Simulation summary

Al2CS [P-4m2], aluminum-site indium, 1 in 16; HSEsol; calculated largest E_g near the Fermi energy: 1.157 eV; calculated energy gap between occupied and unoccupied states: 1.157 eV